First-principles data

We ran r2SCAN on Pt$_5$Zn (C2/m, no. 12) and found that its Bader volume averaged over Pt sites is 16.0 Å^3 and its Bader volume averaged over Zn sites is 10.0 Å^3.
When ScNiPdSn (F$\bar{4}$3m, no. 216) is calculated with r2SCAN, the bare plasma frequency ω$_{pl}$ is 4.27 eV, the root-mean-square Fermi velocity is 4.89 ×10⁵ m/s and the bulk resistivity × electron mean free path is 13.8 ×10⁻¹⁶ Ω m².
When Ta4GaAl (P4/mcc) is calculated with r2SCAN, the R at λ = 450 nm is 53 %, the R at λ = 550 nm is 54 %, the R at λ = 633 nm is 52 % and the R at λ = 650 nm is 52 %.
We ran r2SCAN+rVV10 on SrPbBr$_4$ (C2/m, no. 12) and found that its volume is 36 Å³/atom.
We ran r2SCAN on Na2MnPuS4 (P2/m) and found that its electron effective mass in a direction tilted 2 degrees from the a axis is 19 mₑ and its electron effective mass along b is 29 mₑ.
We ran r2SCAN on FeNi$_4$Al (C2/m, no. 12) and found that its theoretical bandgap is 0.0 eV.
We ran r2SCAN+U on CaTi2O(PO4)2 (Pnma) and found that its hole effective mass along b is 3.5 mₑ.
We ran r2SCAN on Ni3In4 (C2/m) and found that its volume is 18 Å³/atom.